Compound; Case; Method; Remark; Result
Si-terminated C54 TiSi2(010) under a thin melt-quenched SiO2 layer; layer of 39 atoms per nm², mean of 2 samples, cut with its top layer 0.72 Å above the next (Ti) layer, 163 Å² surface cell, with a the shortest axis and c the longest; r2SCAN meta-GGA; "a learned potential made the layer; the bare face reconstructs in this cell"; "mean Si-O bond length between added atoms and substrate 1.70 angstrom; mean Ti-O bond length between added atoms and substrate 2.13 angstrom; mean Ti-Si bond length between added atoms and substrate 2.83 angstrom"
C54 TiSi2(001) with one adsorbed O atom per cell; 157 Å² surface cell, with a the shortest axis and c the longest; r2SCAN meta-GGA; the bare face reconstructs in this cell; "mean Si-O bond length between added atoms and substrate 1.68 angstrom; mean Ti-O bond length between added atoms and substrate 1.88 angstrom"